First-principles data

Compound & Symmetry & Theory & Re ε_r at 633 nm wavelength & Absorptive part ε_2 of the complex permittivity for 633 nm light \\
\hline
Ba3Pd4Bi2Sb2 & P-3m1 & r2SCAN+rVV10 & 0.33 & 12 \\